First-principles data

crystal & method & remark & log10 of the backward rate constant in s⁻¹ (300 °C, per site at unit coverages) \\
\hline
the reaction Mo(NO)* → Mo* + NO* on Mo(110) & harmonic transition-state theory on optB88-vdW//rev-vdW-DF2 & the same calculation in rev-vdW-DF2 missed its lab check on barriers & 7.7 \\